Simulation summary

SevenNet-0 (machine-learned potential) predicts that trigonal Pb5SnSe6 [P-3m1] (+2% biaxial strain in the (11-20) plane) has a mean atomic volume of 30 Å³/atom. EAM (force field) gives tetragonal Ti4CuAl [P4/mmm] (+1.5% biaxial strain in the (110) plane) a mean atomic volume of 17 Å³/atom.